r²SCAN+U predicts that Li1 Ni1 O4 Pt1 [#74] has a hole effective mass along the b axis of 1.1 m0, an effective hole mass along the crystallographic c axis of 3.0 m0 and an effective mass of holes in the a direction of 3.5 m0.
r²SCAN predicts that Cu6 La5 Y1 [#71] has a density of states at the Fermi energy of 0.70 per eV per atom.